First-principles data

At the HSE06 level, an O vacancy near the interface of nitrided SiO2 on the polar faces of 4H-SiC (0.9 Å into the amorphous SiO2 from interface 1, the Si face, (0001), of 4H-SiC against nitrided SiO2, at a site bonded to 2 Si) (remark: one site in one model; this method missed its lab check) shows an effective correlation energy U (charge +1) of -0.43 eV.
At the HSE06 (relaxed in HSE06) level, interstitial O in amorphous InGaZnO4 (cooled at 3 K/ps) (at a site where it rests at charge 0 as a peroxide ion, with O bonded to Ga at 1.98 Å, In at 2.13 Å, and O bonded to Zn at 2.01 Å, In at 2.23 Å) (remark: a learned potential made the glass; not checked against measurements, and a related check on crystals missed; one site in one model) shows an effective correlation energy U of -0.26 eV.
At the HISS level, the N dopant at the O site of amorphous Ga-Zn-O with cation ratio Ga:Zn = 1:5 (O site with d(O–Ga) = 1.82 Å and d(O–Zn) = 1.94, 2.07, 2.11 Å in the defect-free cell) (remark: a learned potential made the glass; not checked against measurements, and a related check on crystals missed; a single hole may be bound too weakly; one site in one model; includes a lasting rearrangement of the glass) shows an effective correlation energy U of -0.42 eV.
At the DD-PBE0 level, amorphous indium zinc oxide (In:Zn = 2:1 in atomic ratio) with interstitial oxygen (at a site where it rests at charge 0 as a peroxide ion, with O bonded to In at 2.21 Å, In at 2.27 Å, In at 2.27 Å, and O bonded to In at 2.09 Å, In at 2.36 Å, In at 2.64 Å) (remark: a learned potential made the glass; not checked against measurements, and a related check on crystals missed; a single hole may be bound too weakly; one site in one model) shows an effective correlation energy U of -0.77 eV.
According to TASK, a Ga vacancy near the interface of Al2O3 on GaN(0001) (GaN side of interface 1, the Ga-face (0001) of GaN facing Al2O3, 6.1 Å in, 4 N neighbours) (remark: one site in one model; the same calculation in HSE06 missed its lab check) has an effective correlation energy U (charge -1) of 0.39 eV.
At the HISS level, amorphous gallium zinc oxide (Ga:Zn = 2:1 in atomic ratio) with interstitial oxygen (at a site where it rests at charge 0 as a peroxide ion, with O bonded to Ga at 1.92 Å, Zn at 1.96 Å, and O bonded to Ga at 1.87 Å) (remark: a learned potential made the glass; not checked against measurements, and a related check on crystals missed; a single hole may be bound too weakly; one site in one model; a lower form of another sort isn't counted) shows an effective correlation energy U of -0.75 eV.
According to r²SCAN, interstitial hydrogen near the interface between SiO2 and Si(110) (depth 3.4 Å in Si (interface 2), bonded to 2 Si in charge state +1 and to 1 Si in charge state -1) (remark: one site in one model; its depth differs with its charge; the same calculation in HSE06 missed its lab check) has an effective correlation energy U (charge 0) of 0.15 eV.
At the HSE06 (relaxed in HSE06) level, interstitial O in amorphous In-Ga-Zn oxide (In:Ga:Zn = 1:3:2) (mean over sites) (remark: a learned potential made the glass; not checked against measurements, and a related check on crystals missed) shows an effective correlation energy U of -0.82 eV.
At the r²SCAN level, H interstitial defect in the vicinity of the monoclinic HfO2(001)/a-SiO2 interface (depth of 3.4 Å in amorphous SiO2 from interface 2, 1 O neighbor(s) in charge state +1, 1 Si neighbor(s) in charge state -1) (remark: one site in one model; its depth differs with its charge; the same calculation in HSE06 missed its lab check) shows an effective correlation energy U (charge 0) of -2.82 eV.
At the HSE06 level, V_O defect in the interface region of HfSiO4 on Si(001) (amorphous HfSiO4 side, 0.4 Å from Si/HfSiO4 interface 1 at the upper Si(001) face, site with 1 Hf and 1 Si as bonded neighbors) (remark: one site in one model; a lower structure may be missing; this method missed its lab check) shows an effective correlation energy U (charge +1) of -0.01 eV.
According to TASK, an H interstitial defect near the Al2SiO5–GaN(0001) interface (5.1 Å into the GaN from interface 2, the N face, (000-1), of GaN against Al2SiO5, bonded to 1 Ga + 1 N at charge +1, bonded to 3 Ga at charge -1) (remark: one site in one model; the same calculation in HSE06 missed its lab check) has an effective correlation energy U (charge 0) of -1.95 eV.
According to r²SCAN, amorphous indium zinc oxide (In:Zn = 5:1 in atomic ratio) with interstitial oxygen (O_a–O_b peroxo species when q = 0, r(O_a–In) = 2.26, 2.33 Å, r(O_b–Zn) = 2.06 Å, r(O_b–In) = 2.29, 2.36 Å) (remark: a learned potential made the glass; not checked against measurements, and a related check on crystals missed; a single hole may be bound too weakly; one site in one model) has an effective correlation energy U of -0.23 eV.